Simulation summary

Sc2FeZn6 (C2/m) by DFT (r2SCAN) => scandium electric field gradient (Vzz) 2.01 ×10²¹ V/m², ηQ(Sc) 0.31, magnitude of CQ(Sc) 10.7 MHz, highest NQR transition frequency for Sc 2.27 MHz, iron electric field gradient (Vzz) -3.14 ×10²¹ V/m², ηQ(Fe) 0.16
K3Sc2PuS6 (C2/m) by DFT (r2SCAN) => scandium electric field gradient (Vzz) 0.56 ×10²¹ V/m², ηQ(Sc) 0.16, magnitude of CQ(Sc) 2.97 MHz, highest NQR transition frequency for Sc 0.634 MHz
BaScNi4P4 (P4/mmm) by DFT (r2SCAN) => barium electric field gradient (Vzz) -8.30 ×10²¹ V/m², ηQ(Ba) 0.00, magnitude of CQ(Ba) 47.3 MHz, highest NQR transition frequency for Ba 23.7 MHz, scandium electric field gradient (Vzz) -0.89 ×10²¹ V/m², ηQ(Sc) 0.00
Fr2SrF4 (I4/mmm) by DFT (r2SCAN) => francium electric field gradient (Vzz) -10.5 ×10²¹ V/m², ηQ(Fr) 0.00, strontium electric field gradient (Vzz) -0.095 ×10²¹ V/m², ηQ(Sr) 0.00, magnitude of CQ(Sr) 0.699 MHz, highest NQR transition frequency for Sr 0.117 MHz
Y2BiO5 (P21/c) by DFT (r2SCAN) => bismuth electric field gradient (Vzz) -35.2 ×10²¹ V/m², ηQ(Bi) 0.20, magnitude of CQ(Bi) 359 MHz, highest NQR transition frequency for Bi 59.6 MHz
RaClF (P4/nmm) by r2SCAN+rVV10 => fluorine electric field gradient (Vzz) 0.019 ×10²¹ V/m², ηQ(F) 0.00
Zr8CN2 (C2/m) by DFT (r2SCAN) => carbon electric field gradient (Vzz) -0.44 ×10²¹ V/m², ηQ(C) 0.44, nitrogen electric field gradient (Vzz) 2.83 ×10²¹ V/m², ηQ(N) 0.18, magnitude of CQ(N) 1.40 MHz, highest NQR transition frequency for N 1.11 MHz
V2Mo2Al (C2/m) by DFT (r2SCAN) => vanadium electric field gradient (Vzz) 1.53 ×10²¹ V/m², ηQ(V) 0.65, magnitude of CQ(V) 1.92 MHz, highest NQR transition frequency for V 0.394 MHz, molybdenum electric field gradient (Vzz) 3.46 ×10²¹ V/m², ηQ(Mo) 0.14